bare CoSi2(111), ending in a Si-Co-Si trilayer, surface Co atom (bonded to 7 Si, and to Al of the adsorbate; 0.6 Å below the adsorbate-free surface's top heavy atom) beside intact adsorbed AlCl3, coverage 0.91 per nm²
functional: r²SCAN ΔSCF on r²SCAN+rVV10 geometries
remark: its lab check passed, but had no case like this
Co 2p3/2 binding energy shift relative to the substrate peak: 0.20 eV
initial-state contribution to the substrate-referenced cobalt 2p3/2 binding-energy shift: 0.24 eV
Co 2p3/2 core-level shift from the substrate line (final-state part only): -0.04 eV